transition-state theory on HSE06-D3(BJ)//r²SCAN+rVV10 predicts that HfCl4 adsorbed on a full inhibitor layer of (dimethylamino)trimethylsilane (bound by SiMe3(NMe2) + H* → SiC3H9* + C2H7N; 2.8 per nm²), less one molecule per cell, on amorphous SiO2 with 4.1 OH per nm² (1.45 nm² cell, gas at 10 Pa) (remark: not checked against measurements; one patch of a glass that a learned potential made; the slab has a lower form; with estimated vibrations) has a log10 of the fractional coverage of physisorbed or chemisorbed intact molecules in equilibrium with the gas at 250 °C, not counting reactions of -3.9.